{"formula": "Ga3AlP4", "sg": "P-43m, no. 215", "case": "substitutional Nb on the Ga site, chemically ordered alloy", "xc": "DFT-HSE06", "shortest Nb–P bond length, q = -1 [Å]": 2.44, "magnitude of the Nb displacement from its lattice site for defect charge -1 [Å]": 0.15}
{"formula": "bare β-Ga2O3(010)", "case": "surface Ga atom (bonded to 3 O, and to Cl of the adsorbate; 0.1 Å below the adsorbate-free surface's top heavy atom; one of 2 alike) beside the adsorbed product of the step TiCl4 → TiCl3* + Cl*, coverage 0.73 per nm²", "xc": "HSE06 ΔSCF on r²SCAN+rVV10 geometries", "remark": "its lab check passed, but had no case like this; the surface is metastable, as it has a lower form; its calibration, in a metal, may not carry over; the product may have lower forms", "Ga 2p3/2 BE (vs. E_vac of the adsorbate-free surface, one-point calibration to experiment) [eV]": 1123.86}
{"formula": "Ge(111), with one H on each top Ge atom", "case": "ordered monolayer of the alkyne C10H18 (Ge-H* + R-C≡CH → Ge-CH=CHR*, R = octyl), 3.61 molecules per nm², 1 per cell", "xc": "r²SCAN+rVV10 on rev-vdW-DF2 geometries", "remark": "this kind of calculation missed its lab check; such changes were mostly too negative", "surface-dipole contribution to the work function change on coating (vacuum-level step, no band bending) [eV]": -0.88}
{"formula": "Nb2N", "sg": "P-31m, no. 162", "case": "Cd dissolved, Δμi ≤ 0 and vacancy E_f ≥ 0 as the only bounds on the rich limits, no limits from other compounds", "xc": "optB86b-vdW on r²SCAN geometries", "remark": "not checked against measurements", "equilibrium activation energy for diffusion by the interstitial mechanism, relative to its most stable site (Nb-rich limit) [eV]": 5.48, "equilibrium activation energy for diffusion by the interstitial mechanism, relative to its most stable site (N-rich limit) [eV]": 7.06}
{"formula": "fluorinated (-111) facet of m-HfO2 carrying 18.3 F per square nanometre", "case": "reaction Hf(acac)3* + F* + Sn(acac)2(g) → Hf(acac)4* + SnF(acac)(g) at a top Hf atom (originally bonded to 6 F; already out on the surface, 6.3 Å from its lattice site), on a reconstructed surface, cell area 1.31 nm²", "xc": "rev-vdW-DF2//r²SCAN+rVV10", "remark": "not checked against measurements; a state may be metastable; crowded by its periodic images; the surface has many rebuilt forms, and lower ones may exist; the surface is metastable, as it has a lower form", "ligand-uptake reaction energy [eV]": 0.53}
{"formula": "SiH3SiH2 adsorbed on a Ni/Si-terminated NiSi(111) slab already carrying 1.9 Me-amd per nm²", "case": "1.54 nm² cell, Me-amd: N,N'-dimethylacetamidinate", "xc": "optB88-vdW//rev-vdW-DF2", "remark": "the same calculation in rev-vdW-DF2 missed its lab check on clean surfaces; the layer rearranges into a higher form than its reference, and a lower one may exist; the search may have missed a lower arrangement of the layer", "ΔE_form (ref. SiH4(g) and H2(g)) [eV]": -0.98}
{"formula": "clean Si(001)-2×1", "case": "band of the bend of SnH bonded to three Si (2 modes per cell) at the reacting site after the step GeH4(g) → GeH3* + H* (at the two atoms of one dimer (bare Si and bare Sn)), 2.4 nm² cell", "xc": "DFT-PBEsol", "remark": "the product may have lower forms", "mean harmonic wavenumber weighted by IR intensity [1/cm]": 443}
{"formula": "bare InP(110)", "case": "O atom (bonded to P and In of the surface) of reacted RuO4 (split into O3Ru (on In and P) and O (on In and P)), coverage 0.68 per nm²", "xc": "PBEsol ΔSCF on r²SCAN+rVV10 geometries", "remark": "its lab check passed, but had no case like this; other products may be lower", "O 1s BE (vs. E_vac of the adsorbate-free surface, one-point calibration to experiment) [eV]": 536.27}